DFT results

formula, space group, case, theory, remark, result
1T-niobium diselenide, -, -2% biaxial strain in the (0001) plane, LDA, -, density of states within about 0.2 eV of the Fermi level 0.524 states/eV per atom; mean Fermi velocity 5.475 10⁵ m/s
RbAgF3, Pm-3m, +0.5% uniaxial strain along [111], WC, -, density of states within about 0.2 eV of the Fermi level 0.257 states/eV per atom
NiSnH3, Cmcm, -, LDA, -, density of states within about 0.2 eV of the Fermi level 0.113 states/eV per atom
GaAlNAs, Pmm2, -, SCAN, -, density of states within about 0.2 eV of the Fermi level 0.140 states/eV per atom
Cs2AuBiBr6, P4/mmm, -, SCAN, doubtful, density of states within about 0.2 eV of the Fermi level 0.145 states/eV per atom
LiNbSe3, R-3c, -, PBE, doubtful, density of states within about 0.2 eV of the Fermi level 0.172 states/eV per atom
ordered Sn0.25Si0.75, P3m1, on the lattice of GeSi3, LDA, -, density of states within about 0.2 eV of the Fermi level 0.108 states/eV per atom
LaInSb, I41md, on the lattice of LaInBi, r2SCAN+rVV10, -, density of states within about 0.2 eV of the Fermi level 0.398 states/eV per atom
Hf2Zr2NbN5, R3m, -1.5% biaxial strain in the (0001) plane, PBE, -, "density of states within about 0.2 eV of the Fermi level 0.320 states/eV per atom; energy relative to the unstrained cell 7.704 meV/atom; mean in-plane stress, positive in tension -6.818 GPa"
tungsten carbide (WC), Cmcm, on the lattice of WB, optB86b-vdW, -, density of states within about 0.2 eV of the Fermi level 0.443 states/eV per atom; mean Fermi velocity 6.221 10⁵ m/s
HfNbTa2Si2, Amm2, at 6 GPa, r2SCAN, -, density of states within about 0.2 eV of the Fermi level 0.625 states/eV per atom
PtCu5Al2, R-3m, -, LDA, -, density of states within about 0.2 eV of the Fermi level 0.271 states/eV per atom
WTaS4, P-6m2, -, PBE, -, density of states within about 0.2 eV of the Fermi level 0.387 states/eV per atom
Zr2TiMoN4, I-4m2, -, AM05, -, density of states within about 0.2 eV of the Fermi level 0.566 states/eV per atom
PdZrP2, P4/nmm, -, PBE, -, density of states within about 0.2 eV of the Fermi level 0.532 states/eV per atom
HfZrW2P4, Pmm2, -1.5% biaxial strain in the (010) plane, r2SCAN, doubtful, density of states within about 0.2 eV of the Fermi level 0.116 states/eV per atom